DFT results

With a mean-field microkinetic model on rev-vdW-DF2 (worse than guessing on published processes), we obtain for the thermal ALD cycle Mo(PF₃)₆ / purge / N₂O / purge for Mo on Mo(110) (doses: 10 Pa for 2 s then 100 Pa for 10 s, with 5 s purges) (remark: this model missed its lab check; saturation is unsure, as dense layers rebuild the surface; no growth of Mo, with solid MoO2 favoured; that may be false, as this functional puts deposition too far uphill) a net growth per cycle of molybdenum at a deposition temperature of 100 °C of 0.00 atoms/nm², a net growth per cycle of molybdenum at a deposition temperature of 200 °C of 0.00 atoms/nm², a net growth per cycle of molybdenum at a deposition temperature of 300 °C of 0.00 atoms/nm² and a net growth per cycle of molybdenum at a deposition temperature of 400 °C of 0.00 atoms/nm².